Computed values

The (111) face of tetragonal ScZr₃Sb₂ [P4mm, #99] was studied in r²SCAN, where its γ_surf equals 1.29 J/m².